First-principles data

magnesium germanium nitride (P3m1, #156), cell parameters taken from MgSiN2
functional: SevenNet-l3i5 (machine-learned potential)
polycrystalline shear modulus in the Voigt-Reuss-Hill approximation: 58.47 GPa
modulus of elasticity (Hill average): 159.2 GPa
C11: 294.4 GPa
C12: 171.3 GPa
C13: 115.2 GPa
C33: 332.5 GPa

InGaAl3P5 (Imm2, #44)
functional: PET-MAD-S 1.6 (machine-learned potential)
polycrystalline shear modulus in the Voigt-Reuss-Hill approximation: 43.87 GPa
modulus of elasticity (Hill average): 110.5 GPa

K2TaBiO6 (P4/mmm)
functional: MACE-MPA-0 (machine-learned potential)
polycrystalline shear modulus in the Voigt-Reuss-Hill approximation: 80.12 GPa
modulus of elasticity (Hill average): 193.7 GPa

LaScPb (I4/mmm, #139)
functional: PET-OMAD-S (machine-learned potential)
polycrystalline shear modulus in the Voigt-Reuss-Hill approximation: 20.30 GPa
modulus of elasticity (Hill average): 53.67 GPa
C11: 100.5 GPa
C12: 9.02 GPa
C13: 35.79 GPa
C33: 91.54 GPa